Computed values

[GGA-PBEsol] carbon dioxide [P3₁21, #152], at 4 GPa: enthalpy relative to the P41212 structure = 72.01 meV/atom
[vdW-DF] high quartz (silica), at 4 GPa: enthalpy relative to the P41212 structure = 42.47 meV/atom